YAg8 [I4/mmm], (101) surface, 7.6 Å film / optB86b-vdW (remark: doubtful: it includes the strain energy of another functional's geometry) / surface energy σ 1.1 J/m²